First-principles data

We ran TASK on V_O + 2 H near the amorphous SiO₂/amorphous InGaZnO₄ interface, model 2 (2.3 Å from interface 1 on the amorphous InGaZnO₄ side) (remark: one site in one model; a metastable level in HSE06; the same calculation in HSE06 missed its lab check) and found that its E(+1/0) − EV, with EV of amorphous InGaZnO₄ is 1.30 eV.

We ran TASK on an O vacancy with added 2 F near the interface of amorphous Al2O3 on amorphous InGaZnO4 (0.7 Å into the amorphous InGaZnO4 from interface 2) (remark: one site in one model; the same calculation in HSE06 missed its lab check) and found that its E(+2/0) − EV, with EV of amorphous InGaZnO₄ is 0.25 eV.

When interstitial H near the a-HfO₂/a-InGaZnO₄ interface (host a-InGaZnO₄, depth from interface 2: 5.8 Å, bonded neighbors: 1 O at q = +1, 1 O at q = -1) is calculated with HISS (remark: one site in one model; one charge is only metastable; the glass itself may hold the carrier; the H stays a proton, with its electrons on the stack's own atoms; the same calculation in HSE06 missed its lab check), the E(+1/-1) − EV, with EV of amorphous InGaZnO₄ is 3.98 eV.